DFT results

Compound  Symmetry  Case  Method  Atomic volume [Å³ per atom]
As2Pd2Sr  I4/mmm  -  PET-OMAD-S (machine-learned potential)  19.5
O8Si3Sn  C2  -  rigid-ion Morse (force field)  14.8
Ba2MnNiO6  P4/mmm  -0.5% uniaxial strain along [110]  DFT (PBE)  12.4
PbSrTi2O6  P4/mmm  at 10 GPa  revTPSS  11.6